DFT results

Formula & Symmetry & Functional & Bulk modulus B$_0$ [GPa] \\
\hline
fresnoite-type V$_3$Rb$_2$O$_8$ & - & r2SCAN+U & 39 \\
CoRb$_5$Se$_4$ & Cmc2$_1$ & r2SCAN+rVV10 & 16 \\
Al$_5$Mn$_6$Ti & Immm & r²SCAN & 95 \\
GaTa$_{32}$Se$_7$ & P4mm & r2SCAN+rVV10 & 107 \\
Mo$_2$Zn$_3$O$_9$ & P2$_1$/m & r²SCAN & 51 \\
Y2MgSiO6 & P21/c & r²SCAN & 190 \\
CrAg$_2$O$_2$ & P$\bar{3}$m1 & r²SCAN & 141 \\
Rh$_4$LaCsSi$_4$ & P4/mmm & r²SCAN & 65 \\